Relaxed structures from a DFT study of Rh at the Σ5 (310)[001] symmetric tilt grain boundary in fcc Cu

They can include metastable forms and reference structures, such as a clean host or a free molecule. Learned potentials proposed many of the starting structures, and made any amorphous part.

A periodic cell (Cu159Rh), relaxed in r2SCAN with the first 24 atoms held:
160
Lattice="7.1513 5.6536 0 -7.1513 5.6536 0 0 0 23.2678" pbc="T T T"
Cu 0.894 0.896 0
Cu -4.469 4.713 0
Cu -0.894 4.713 0
Cu 2.682 4.714 0
Cu -2.682 6.549 0
Cu 0.894 6.549 0
Cu 4.47 6.549 0
Cu -0.894 10.367 0
Cu -2.681 3.13 1.147
Cu 0.894 3.131 1.147
Cu -2.682 8.784 1.147
Cu 0.894 8.784 1.147
Cu -0.894 1.404 1.563
Cu -4.469 7.059 1.563
Cu -0.894 7.058 1.563
Cu 2.682 7.058 1.563
Cu -0.894 1.404 21.704
Cu -4.469 7.059 21.704
Cu -0.894 7.058 21.704
Cu 2.682 7.058 21.704
Cu -2.681 3.13 22.12
Cu 0.894 3.131 22.12
Cu -2.682 8.784 22.12
Cu 0.894 8.784 22.12
Cu -6.257 5.358 2.1
Cu -2.681 5.359 2.1
Cu 0.894 5.358 2.1
Cu 4.47 5.357 2.1
Cu -4.47 3.697 2.705
Cu -0.893 3.697 2.706
Cu 2.681 3.698 2.708
Cu -0.893 9.352 2.707
Cu 0.895 1.958 3.291
Cu -2.68 7.613 3.293
Cu 0.894 7.611 3.291
Cu 4.47 7.611 3.29
Cu -4.468 5.935 3.829
Cu -0.894 5.935 3.83
Cu 2.683 5.936 3.829
Cu 6.259 5.936 3.828
Cu -2.681 4.244 4.391
Cu 0.894 4.246 4.393
Cu 4.471 4.244 4.394
Cu 0.895 9.899 4.393
Cu -0.892 2.546 4.972
Cu 2.684 2.545 4.974
Cu -0.892 8.199 4.974
Cu 2.684 8.2 4.972
Cu 0.897 0.848 5.539
Cu -2.681 6.5 5.542
Cu 0.894 6.502 5.539
Cu 4.471 6.503 5.54
Cu -4.465 4.814 6.096
Cu -0.894 4.814 6.096
Cu 2.686 4.814 6.092
Cu -0.892 10.468 6.092
Cu -2.68 3.117 6.662
Cu 0.895 3.115 6.658
Cu -2.679 8.765 6.666
Cu 0.896 8.769 6.658
Cu -0.892 1.417 7.239
Cu -4.461 7.07 7.245
Cu -0.896 7.069 7.246
Cu 2.687 7.071 7.239
Cu -6.249 5.381 7.799
Cu -2.68 5.381 7.811
Cu 0.893 5.381 7.799
Cu 4.473 5.38 7.805
Cu -4.462 3.703 8.345
Cu -0.894 3.704 8.344
Cu 2.688 3.703 8.338
Cu -0.892 9.356 8.337
Cu 0.9 1.962 8.918
Cu 0.896 7.614 8.92
Cu 4.473 7.624 8.932
Cu -2.678 7.614 8.951
Cu -4.467 5.959 9.545
Cu -0.891 5.958 9.546
Cu 2.687 5.953 9.525
Cu 6.262 5.952 9.523
Cu -2.678 4.261 10.087
Cu 0.902 4.256 10.051
Cu 4.474 4.26 10.08
Cu 0.895 9.909 10.051
Cu -0.878 2.517 10.484
Cu 2.674 2.546 10.486
Cu -0.877 8.2 10.485
Cu 2.674 8.172 10.486
Cu 0.908 0.946 11.633
Cu -4.493 4.733 11.632
Cu -0.86 4.73 11.632
Cu 2.674 4.78 11.632
Rh -2.676 6.619 11.636
Cu 0.887 6.599 11.634
Cu 4.474 6.605 11.629
Cu -0.877 10.434 11.631
Cu -0.878 2.52 12.782
Cu 2.673 2.549 12.782
Cu -0.875 8.203 12.782
Cu 2.675 8.174 12.782
Cu -2.677 4.263 13.178
Cu 0.902 4.258 13.214
Cu 4.475 4.26 13.184
Cu 0.896 9.91 13.212
Cu -4.466 5.959 13.721
Cu -0.89 5.959 13.719
Cu 2.687 5.953 13.741
Cu 6.261 5.953 13.74
Cu 0.899 1.964 14.347
Cu -2.677 7.615 14.313
Cu 0.897 7.617 14.347
Cu 4.474 7.625 14.333
Cu -4.462 3.704 14.922
Cu -0.895 3.706 14.921
Cu 2.688 3.705 14.93
Cu -0.893 9.358 14.929
Cu -6.249 5.383 15.465
Cu -2.678 5.381 15.454
Cu 0.893 5.383 15.467
Cu 4.474 5.381 15.46
Cu -0.893 1.418 16.026
Cu -4.462 7.071 16.021
Cu -0.896 7.07 16.021
Cu 2.687 7.071 16.026
Cu -2.679 3.118 16.605
Cu 0.896 3.117 16.608
Cu -2.679 8.765 16.599
Cu 0.897 8.77 16.608
Cu -4.465 4.815 17.171
Cu -0.894 4.814 17.172
Cu 2.685 4.816 17.175
Cu -0.893 10.47 17.175
Cu 0.898 0.848 17.726
Cu -2.679 6.5 17.724
Cu 0.896 6.502 17.727
Cu 4.472 6.503 17.726
Cu -0.892 2.547 18.295
Cu 2.684 2.546 18.293
Cu -0.893 8.2 18.293
Cu 2.684 8.2 18.294
Cu -2.681 4.245 18.876
Cu 0.895 4.247 18.874
Cu 4.471 4.245 18.873
Cu 0.895 9.9 18.873
Cu -4.468 5.936 19.437
Cu -0.894 5.935 19.437
Cu 2.683 5.937 19.438
Cu 6.259 5.936 19.438
Cu 0.895 1.959 19.976
Cu -2.681 7.613 19.974
Cu 0.894 7.612 19.976
Cu 4.471 7.612 19.976
Cu -4.47 3.697 20.562
Cu -0.893 3.698 20.561
Cu 2.682 3.697 20.56
Cu -0.893 9.351 20.561
Cu -6.256 5.359 21.166
Cu -2.681 5.359 21.167
Cu 0.895 5.358 21.166
Cu 4.471 5.358 21.166

A periodic cell (Cu159Rh), relaxed in r2SCAN with the first 24 atoms held:
160
Lattice="7.1513 5.6536 0 -7.1513 5.6536 0 0 0 23.2678" pbc="T T T"
Cu 0.894 0.896 0
Cu -4.469 4.713 0
Cu -0.894 4.713 0
Cu 2.682 4.714 0
Cu -2.682 6.549 0
Cu 0.894 6.549 0
Cu 4.47 6.549 0
Cu -0.894 10.367 0
Cu -2.681 3.13 1.147
Cu 0.894 3.131 1.147
Cu -2.682 8.784 1.147
Cu 0.894 8.784 1.147
Cu -0.894 1.404 1.563
Cu -4.469 7.059 1.563
Cu -0.894 7.058 1.563
Cu 2.682 7.058 1.563
Cu -0.894 1.404 21.704
Cu -4.469 7.059 21.704
Cu -0.894 7.058 21.704
Cu 2.682 7.058 21.704
Cu -2.681 3.13 22.12
Cu 0.894 3.131 22.12
Cu -2.682 8.784 22.12
Cu 0.894 8.784 22.12
Cu -6.255 5.358 2.096
Cu -2.679 5.358 2.098
Cu 0.892 5.358 2.099
Cu 4.468 5.358 2.096
Cu -4.467 3.7 2.704
Cu -0.893 3.696 2.705
Cu 2.679 3.7 2.706
Cu -0.893 9.356 2.699
Cu 0.893 1.957 3.287
Cu -2.681 7.613 3.287
Cu 0.895 7.613 3.287
Cu 4.47 7.611 3.288
Cu -4.466 5.937 3.825
Cu -0.893 5.936 3.829
Cu 2.68 5.937 3.825
Cu 6.259 5.938 3.826
Cu -2.677 4.244 4.391
Cu 0.891 4.244 4.392
Cu 4.469 4.25 4.384
Cu 0.898 9.903 4.384
Cu -0.892 2.545 4.973
Cu 2.682 2.548 4.966
Cu -0.891 8.208 4.96
Cu 2.685 8.202 4.966
Cu 0.9 0.848 5.535
Cu -2.679 6.505 5.533
Cu 0.894 6.504 5.533
Cu 4.468 6.503 5.535
Cu -4.456 4.818 6.089
Cu -0.892 4.812 6.096
Cu 2.675 4.818 6.09
Cu -0.891 10.473 6.084
Cu -2.685 8.78 6.644
Cu 0.903 8.781 6.644
Cu -2.68 3.112 6.66
Cu 0.896 3.111 6.659
Cu -0.89 1.41 7.239
Cu -4.46 7.074 7.236
Cu -0.89 7.092 7.21
Cu 2.68 7.072 7.237
Cu -6.238 5.383 7.794
Cu -2.671 5.384 7.803
Cu 0.887 5.381 7.803
Cu 4.459 5.382 7.796
Cu -4.457 3.709 8.34
Cu -0.891 3.67 8.342
Cu 2.68 3.709 8.341
Cu -0.889 9.377 8.32
Cu 0.913 1.948 8.933
Cu 4.46 7.601 8.934
Cu -2.679 7.665 8.906
Cu 0.905 7.662 8.906
Cu -4.43 5.962 9.535
Cu 2.652 5.96 9.536
Cu 6.263 5.95 9.512
Rh -0.889 5.981 9.582
Cu -2.686 4.217 10.082
Cu 0.908 4.214 10.085
Cu 4.465 4.297 10.069
Cu 0.911 9.95 10.066
Cu -0.889 2.492 10.493
Cu 2.711 2.531 10.493
Cu 2.665 8.185 10.494
Cu -0.885 8.28 10.493
Cu 0.929 0.961 11.631
Cu -4.453 4.769 11.642
Cu 2.678 4.771 11.643
Cu -2.644 6.597 11.632
Cu 0.871 6.596 11.628
Cu 4.446 6.614 11.637
Cu -0.887 10.473 11.643
Cu -0.89 4.69 11.68
Cu -0.888 2.487 12.795
Cu 2.698 2.526 12.788
Cu -0.887 8.194 12.785
Cu 2.675 8.177 12.788
Cu -2.683 4.234 13.22
Cu 0.905 4.237 13.219
Cu 4.476 4.262 13.201
Cu 0.901 9.914 13.201
Cu -4.457 5.954 13.743
Cu -0.89 5.954 13.737
Cu 2.679 5.953 13.745
Cu 6.263 5.943 13.769
Cu 0.907 1.953 14.35
Cu -2.671 7.616 14.346
Cu 0.894 7.615 14.347
Cu 4.468 7.606 14.35
Cu -4.469 3.697 14.933
Cu -0.889 3.696 14.925
Cu 2.69 3.699 14.933
Cu -0.889 9.349 14.934
Cu -6.25 5.374 15.473
Cu -2.676 5.375 15.469
Cu 0.896 5.376 15.47
Cu 4.471 5.374 15.473
Cu -0.89 1.416 16.037
Cu -4.462 7.068 16.035
Cu -0.89 7.065 16.032
Cu 2.683 7.068 16.035
Cu -2.677 3.111 16.612
Cu 0.898 3.111 16.612
Cu -2.677 8.766 16.614
Cu 0.897 8.766 16.614
Cu -4.465 4.811 17.179
Cu -0.891 4.808 17.177
Cu 2.684 4.811 17.179
Cu -0.891 10.466 17.179
Cu 0.898 0.844 17.734
Cu -2.677 6.498 17.731
Cu 0.896 6.498 17.732
Cu 4.472 6.498 17.734
Cu -0.892 2.544 18.302
Cu 2.684 2.545 18.3
Cu -0.891 8.198 18.297
Cu 2.684 8.198 18.301
Cu -2.68 4.242 18.879
Cu 0.896 4.242 18.878
Cu 4.471 4.243 18.88
Cu 0.896 9.896 18.88
Cu -4.467 5.934 19.441
Cu -0.893 5.933 19.44
Cu 2.682 5.934 19.441
Cu 6.259 5.934 19.442
Cu 0.896 1.956 19.979
Cu -2.68 7.61 19.979
Cu 0.894 7.61 19.979
Cu 4.47 7.61 19.979
Cu -4.469 3.698 20.566
Cu -0.893 3.697 20.564
Cu 2.682 3.697 20.565
Cu -0.894 9.35 20.563
Cu -6.256 5.358 21.169
Cu -2.68 5.357 21.169
Cu 0.895 5.358 21.169
Cu 4.471 5.358 21.169

A periodic cell (Cu159Rh), relaxed in r2SCAN with the first 24 atoms held:
160
Lattice="7.1513 5.6536 0 -7.1513 5.6536 0 0 0 23.2678" pbc="T T T"
Cu 0.894 0.896 0
Cu -4.469 4.713 0
Cu -0.894 4.713 0
Cu 2.682 4.714 0
Cu -2.682 6.549 0
Cu 0.894 6.549 0
Cu 4.47 6.549 0
Cu -0.894 10.367 0
Cu -2.681 3.13 1.147
Cu 0.894 3.131 1.147
Cu -2.682 8.784 1.147
Cu 0.894 8.784 1.147
Cu -0.894 1.404 1.563
Cu -4.469 7.059 1.563
Cu -0.894 7.058 1.563
Cu 2.682 7.058 1.563
Cu -0.894 1.404 21.704
Cu -4.469 7.059 21.704
Cu -0.894 7.058 21.704
Cu 2.682 7.058 21.704
Cu -2.681 3.13 22.12
Cu 0.894 3.131 22.12
Cu -2.682 8.784 22.12
Cu 0.894 8.784 22.12
Cu -6.257 5.356 2.098
Cu -2.681 5.356 2.098
Cu 0.895 5.357 2.098
Cu 4.47 5.357 2.101
Cu -4.469 3.695 2.703
Cu -0.893 3.695 2.703
Cu 2.683 3.694 2.705
Cu -0.894 9.348 2.705
Cu 0.894 1.955 3.289
Cu -2.681 7.607 3.287
Cu 0.894 7.609 3.289
Cu 4.471 7.607 3.289
Cu -4.468 5.931 3.825
Cu -0.894 5.931 3.825
Cu 2.683 5.93 3.826
Cu 6.259 5.929 3.826
Cu -2.681 4.239 4.388
Cu 0.894 4.239 4.386
Cu 4.47 4.237 4.39
Cu 0.896 9.892 4.387
Cu -0.896 2.537 4.966
Cu 2.684 2.539 4.97
Cu -0.893 8.193 4.97
Cu 2.688 8.191 4.965
Cu 0.896 0.839 5.533
Cu -2.68 6.496 5.535
Cu 0.893 6.493 5.533
Cu 4.471 6.487 5.539
Cu -4.461 4.804 6.086
Cu -0.897 4.803 6.085
Cu 2.684 4.804 6.087
Cu -0.892 10.456 6.088
Cu 0.889 3.104 6.647
Cu 0.903 8.758 6.647
Cu -2.68 3.1 6.658
Cu -2.681 8.759 6.661
Cu -0.894 1.402 7.233
Cu -4.462 7.06 7.234
Cu -0.895 7.06 7.234
Cu 2.689 7.055 7.233
Cu -6.245 5.364 7.787
Cu -2.679 5.373 7.801
Cu 0.887 5.365 7.786
Cu 4.473 5.363 7.811
Cu -4.454 3.685 8.337
Cu -0.9 3.685 8.335
Cu 2.668 3.684 8.324
Cu -0.874 9.334 8.325
Cu 0.892 1.952 8.905
Cu -2.679 7.604 8.944
Cu 0.904 7.605 8.906
Cu 4.474 7.595 8.936
Cu -4.468 5.944 9.524
Cu -0.887 5.942 9.523
Cu 2.655 5.952 9.521
Cu 6.295 5.952 9.522
Cu 0.881 4.241 10.043
Cu 0.917 9.892 10.043
Cu -2.677 4.245 10.071
Rh 4.474 4.245 10.138
Cu -0.883 2.515 10.489
Cu 2.64 2.505 10.491
Cu -0.844 8.155 10.493
Cu 2.682 8.168 10.491
Cu -4.47 4.764 11.631
Cu -0.883 4.763 11.631
Cu -2.677 6.61 11.634
Cu 4.475 6.583 11.642
Cu 0.924 0.965 11.66
Cu 2.602 4.789 11.657
Cu 0.874 6.618 11.664
Cu -0.801 10.439 11.657
Cu -0.893 2.535 12.787
Cu 2.693 2.554 12.782
Cu -0.893 8.209 12.785
Cu 2.691 8.19 12.788
Cu -2.676 4.263 13.193
Cu 0.873 4.262 13.235
Cu 4.475 4.288 13.151
Cu 0.926 9.917 13.237
Cu -4.451 5.972 13.731
Cu -0.904 5.973 13.731
Cu 6.272 5.964 13.749
Cu 2.675 5.965 13.751
Cu 0.904 1.972 14.342
Cu -2.677 7.643 14.342
Cu 0.894 7.626 14.343
Cu 4.475 7.621 14.343
Cu -4.453 3.71 14.937
Cu -0.902 3.71 14.936
Cu 2.69 3.717 14.927
Cu -0.894 9.371 14.928
Cu -6.245 5.389 15.476
Cu -2.678 5.39 15.465
Cu 0.89 5.389 15.476
Cu 4.473 5.383 15.458
Cu -0.89 1.422 16.03
Cu -4.462 7.08 16.027
Cu -0.894 7.08 16.027
Cu 2.685 7.076 16.03
Cu -2.679 3.12 16.616
Cu 0.896 3.121 16.608
Cu -2.678 8.778 16.612
Cu 0.898 8.776 16.609
Cu -4.464 4.822 17.181
Cu -0.895 4.822 17.181
Cu 2.683 4.82 17.177
Cu -0.891 10.474 17.178
Cu 0.898 0.854 17.73
Cu -2.679 6.507 17.729
Cu 0.895 6.508 17.73
Cu 4.472 6.503 17.728
Cu -0.892 2.551 18.298
Cu 2.684 2.551 18.296
Cu -0.892 8.205 18.297
Cu 2.683 8.205 18.298
Cu -2.68 4.249 18.882
Cu 0.894 4.249 18.878
Cu 4.471 4.249 18.879
Cu 0.896 9.903 18.878
Cu -4.468 5.939 19.442
Cu -0.893 5.94 19.442
Cu 2.682 5.939 19.439
Cu 6.259 5.94 19.439
Cu 0.895 1.961 19.977
Cu -2.68 7.614 19.977
Cu 0.895 7.614 19.977
Cu 4.471 7.613 19.978
Cu -4.47 3.699 20.565
Cu -0.893 3.699 20.564
Cu 2.682 3.7 20.562
Cu -0.893 9.354 20.563
Cu -6.257 5.36 21.168
Cu -2.68 5.359 21.169
Cu 0.895 5.36 21.168
Cu 4.47 5.36 21.166

A periodic cell (Cu159Rh), relaxed in r2SCAN with the first 24 atoms held:
160
Lattice="7.1513 5.6536 0 -7.1513 5.6536 0 0 0 23.2678" pbc="T T T"
Cu 0.894 0.896 0
Cu -4.469 4.713 0
Cu -0.894 4.713 0
Cu 2.682 4.714 0
Cu -2.682 6.549 0
Cu 0.894 6.549 0
Cu 4.47 6.549 0
Cu -0.894 10.367 0
Cu -2.681 3.13 1.147
Cu 0.894 3.131 1.147
Cu -2.682 8.784 1.147
Cu 0.894 8.784 1.147
Cu -0.894 1.404 1.563
Cu -4.469 7.059 1.563
Cu -0.894 7.058 1.563
Cu 2.682 7.058 1.563
Cu -0.894 1.404 21.704
Cu -4.469 7.059 21.704
Cu -0.894 7.058 21.704
Cu 2.682 7.058 21.704
Cu -2.681 3.13 22.12
Cu 0.894 3.131 22.12
Cu -2.682 8.784 22.12
Cu 0.894 8.784 22.12
Cu -6.256 5.356 2.095
Cu -2.68 5.356 2.097
Cu 0.892 5.357 2.097
Cu 4.469 5.356 2.095
Cu -4.468 3.696 2.702
Cu -0.893 3.695 2.706
Cu 2.681 3.696 2.701
Cu -0.894 9.349 2.704
Cu 0.893 1.954 3.286
Cu -2.681 7.609 3.288
Cu 0.893 7.609 3.289
Cu 4.471 7.608 3.286
Cu -4.468 5.931 3.823
Cu -0.894 5.932 3.828
Cu 2.68 5.931 3.824
Cu 6.259 5.934 3.818
Cu -2.68 4.238 4.387
Cu 0.893 4.237 4.387
Cu 4.467 4.243 4.381
Cu 0.897 9.895 4.382
Cu -0.892 2.536 4.973
Cu 2.681 2.541 4.963
Cu -0.894 8.196 4.969
Cu 2.687 8.194 4.963
Cu 0.901 0.846 5.533
Cu -2.683 6.491 5.533
Cu 0.895 6.491 5.532
Cu 4.465 6.498 5.533
Cu -4.464 4.807 6.088
Cu -0.892 4.8 6.089
Cu 2.68 4.807 6.087
Cu -0.891 10.48 6.059
Cu -2.697 8.76 6.636
Cu 0.911 8.756 6.637
Cu -2.683 3.106 6.66
Cu 0.899 3.106 6.659
Cu -0.89 1.41 7.242
Cu -0.892 7.035 7.227
Cu -4.462 7.068 7.239
Cu 2.681 7.068 7.24
Cu -6.232 5.393 7.796
Cu -2.687 5.367 7.803
Cu 0.905 5.367 7.801
Cu 4.453 5.396 7.795
Cu -4.473 3.695 8.347
Cu -0.889 3.696 8.339
Cu 2.693 3.697 8.346
Rh -0.89 9.349 8.351
Cu 0.902 1.968 8.928
Cu -2.69 7.596 8.941
Cu 0.909 7.593 8.943
Cu 4.473 7.622 8.93
Cu -0.891 5.941 9.524
Cu -4.468 5.953 9.541
Cu 2.69 5.953 9.541
Cu 6.265 5.979 9.552
Cu -2.679 4.258 10.071
Cu 0.902 4.259 10.068
Cu 4.46 4.258 10.099
Cu 0.915 9.908 10.099
Cu -0.887 2.542 10.494
Cu 2.68 2.528 10.498
Cu -0.891 8.138 10.533
Cu 2.695 8.181 10.499
Cu -4.453 4.771 11.647
Cu -0.888 4.779 11.636
Cu 2.675 4.77 11.647
Cu -0.887 10.414 11.64
Cu 0.897 0.949 11.655
Cu -2.682 6.605 11.678
Cu 0.902 6.608 11.674
Cu 4.477 6.604 11.659
Cu -0.889 2.536 12.788
Cu 2.68 2.537 12.793
Cu -0.888 8.191 12.815
Cu 2.694 8.192 12.794
Cu -2.669 4.26 13.211
Cu 0.893 4.259 13.212
Cu 4.472 4.261 13.204
Cu 0.904 9.916 13.206
Cu -4.464 5.961 13.747
Cu -0.89 5.961 13.745
Cu 2.685 5.961 13.745
Cu 6.262 5.958 13.736
Cu 4.478 7.62 14.35
Cu 0.896 1.966 14.35
Cu -2.682 7.623 14.351
Cu 0.905 7.623 14.35
Cu -4.462 3.709 14.936
Cu -0.89 3.706 14.936
Cu 2.683 3.708 14.935
Cu -0.889 9.366 14.938
Cu -6.252 5.382 15.471
Cu -2.676 5.384 15.472
Cu 0.897 5.384 15.472
Cu 4.472 5.382 15.471
Cu -0.891 1.417 16.031
Cu -4.468 7.074 16.035
Cu -0.89 7.076 16.031
Cu 2.688 7.075 16.035
Cu -2.677 3.118 16.616
Cu 0.896 3.118 16.616
Cu -2.679 8.772 16.613
Cu 0.899 8.772 16.613
Cu -4.466 4.817 17.182
Cu -0.891 4.817 17.181
Cu 2.683 4.817 17.181
Cu -0.891 10.472 17.181
Cu 0.897 0.85 17.733
Cu -2.679 6.504 17.732
Cu 0.897 6.504 17.732
Cu 4.473 6.503 17.733
Cu -0.892 2.548 18.3
Cu 2.684 2.549 18.3
Cu -0.892 8.204 18.299
Cu 2.684 8.203 18.301
Cu -2.68 4.247 18.882
Cu 0.895 4.247 18.881
Cu 4.471 4.246 18.88
Cu 0.896 9.9 18.88
Cu -4.468 5.937 19.443
Cu -0.892 5.938 19.441
Cu 2.683 5.937 19.442
Cu 6.258 5.937 19.442
Cu 0.895 1.959 19.979
Cu -2.68 7.613 19.979
Cu 0.895 7.613 19.979
Cu 4.47 7.612 19.979
Cu -4.469 3.699 20.566
Cu -0.894 3.699 20.564
Cu 2.682 3.699 20.566
Cu -0.894 9.352 20.566
Cu -6.256 5.359 21.169
Cu -2.679 5.359 21.169
Cu 0.894 5.359 21.169
Cu 4.47 5.358 21.168

A periodic cell (Cu159Rh), relaxed in r2SCAN with the first 24 atoms held:
160
Lattice="7.1513 5.6536 0 -7.1513 5.6536 0 0 0 23.2678" pbc="T T T"
Cu 0.894 0.896 0
Cu -4.469 4.713 0
Cu -0.894 4.713 0
Cu 2.682 4.714 0
Cu -2.682 6.549 0
Cu 0.894 6.549 0
Cu 4.47 6.549 0
Cu -0.894 10.367 0
Cu -2.681 3.13 1.147
Cu 0.894 3.131 1.147
Cu -2.682 8.784 1.147
Cu 0.894 8.784 1.147
Cu -0.894 1.404 1.563
Cu -4.469 7.059 1.563
Cu -0.894 7.058 1.563
Cu 2.682 7.058 1.563
Cu -0.894 1.404 21.704
Cu -4.469 7.059 21.704
Cu -0.894 7.058 21.704
Cu 2.682 7.058 21.704
Cu -2.681 3.13 22.12
Cu 0.894 3.131 22.12
Cu -2.682 8.784 22.12
Cu 0.894 8.784 22.12
Cu -6.258 5.358 2.099
Cu -2.682 5.357 2.097
Cu 0.893 5.359 2.099
Cu 4.47 5.357 2.099
Cu -4.468 3.698 2.703
Cu -0.895 3.697 2.704
Cu 2.682 3.697 2.701
Cu -0.894 9.35 2.7
Cu 0.893 1.955 3.286
Cu -2.682 7.609 3.289
Cu 0.895 7.609 3.287
Cu 4.47 7.61 3.29
Cu -4.469 5.934 3.826
Cu -0.894 5.934 3.827
Cu 2.686 5.932 3.825
Cu 6.255 5.931 3.825
Cu -2.682 4.244 4.389
Cu 0.895 4.241 4.385
Cu 4.47 4.238 4.389
Cu 0.893 9.894 4.385
Cu -0.895 2.54 4.965
Cu 2.683 2.543 4.964
Cu -0.893 8.196 4.965
Cu 2.686 8.195 4.965
Cu 0.89 0.843 5.53
Cu -2.683 6.498 5.536
Cu 0.901 6.496 5.53
Cu 4.471 6.492 5.538
Cu -4.471 4.807 6.083
Cu -0.889 4.807 6.083
Cu 2.686 4.808 6.089
Cu -0.894 10.462 6.089
Cu 0.891 3.11 6.649
Cu 0.9 8.763 6.65
Cu -2.681 3.108 6.653
Cu -2.68 8.768 6.657
Cu -0.896 1.41 7.236
Cu -4.486 7.061 7.22
Cu -0.875 7.058 7.22
Cu 2.69 7.063 7.238
Cu -6.262 5.375 7.793
Cu -2.681 5.353 7.789
Cu 0.905 5.374 7.793
Cu 4.473 5.375 7.811
Cu -4.468 3.697 8.337
Cu -0.889 3.698 8.336
Cu 2.671 3.71 8.345
Cu -0.874 9.361 8.345
Cu 0.885 1.965 8.911
Cu 0.911 7.616 8.912
Cu 4.474 7.62 8.929
Rh -2.678 7.604 8.973
Cu -4.51 5.943 9.536
Cu -0.848 5.94 9.536
Cu 2.685 5.958 9.539
Cu 6.264 5.958 9.538
Cu -2.678 4.272 10.065
Cu 0.893 4.261 10.069
Cu 4.476 4.27 10.099
Cu 0.904 9.912 10.068
Cu -0.889 2.537 10.489
Cu 2.616 2.539 10.52
Cu -0.817 8.189 10.521
Cu 2.686 8.19 10.49
Cu -4.466 4.77 11.641
Cu -0.889 4.772 11.642
Cu 2.679 4.769 11.645
Cu -2.678 6.614 11.596
Cu 4.476 6.593 11.626
Cu -0.878 10.421 11.645
Cu 0.883 0.95 11.662
Cu 0.916 6.607 11.668
Cu -0.898 2.532 12.786
Cu 2.695 2.528 12.804
Cu -0.897 8.182 12.805
Cu 2.696 8.185 12.786
Cu -2.677 4.258 13.203
Cu 0.899 4.254 13.205
Cu 4.476 4.261 13.207
Cu 0.9 9.905 13.207
Cu -4.464 5.951 13.747
Cu -0.893 5.952 13.747
Cu 2.69 5.957 13.745
Cu 6.259 5.957 13.745
Cu 0.897 1.96 14.343
Cu 0.901 7.614 14.343
Cu -2.677 7.614 14.359
Cu 4.475 7.617 14.352
Cu -4.465 3.7 14.933
Cu -0.89 3.7 14.932
Cu 2.688 3.704 14.936
Cu -0.891 9.358 14.937
Cu -6.254 5.376 15.47
Cu -2.677 5.374 15.472
Cu 0.899 5.377 15.47
Cu 4.473 5.378 15.475
Cu -0.89 1.413 16.033
Cu -4.468 7.068 16.034
Cu -0.888 7.069 16.034
Cu 2.685 7.067 16.033
Cu -2.678 3.114 16.614
Cu 0.897 3.112 16.61
Cu -2.679 8.768 16.619
Cu 0.898 8.766 16.61
Cu -4.467 4.813 17.18
Cu -0.891 4.813 17.18
Cu 2.684 4.812 17.183
Cu -0.891 10.466 17.183
Cu 0.896 0.845 17.733
Cu -2.678 6.499 17.732
Cu 0.898 6.499 17.733
Cu 4.473 6.5 17.734
Cu -0.892 2.545 18.298
Cu 2.682 2.545 18.3
Cu -0.89 8.199 18.3
Cu 2.684 8.199 18.298
Cu -2.679 4.244 18.88
Cu 0.894 4.243 18.879
Cu 4.471 4.244 18.883
Cu 0.897 9.897 18.879
Cu -4.468 5.935 19.442
Cu -0.893 5.935 19.442
Cu 2.683 5.934 19.443
Cu 6.258 5.935 19.443
Cu 0.894 1.957 19.979
Cu -2.681 7.612 19.977
Cu 0.896 7.611 19.979
Cu 4.471 7.611 19.979
Cu -4.469 3.697 20.564
Cu -0.894 3.697 20.564
Cu 2.68 3.697 20.565
Cu -0.893 9.351 20.565
Cu -6.255 5.358 21.169
Cu -2.681 5.358 21.169
Cu 0.894 5.359 21.168
Cu 4.47 5.358 21.17
